DFT results

Formula	Space group	Functional	Compression modulus [GPa]
tetragonal HfZrLiAg	P4mm	PBEsol	55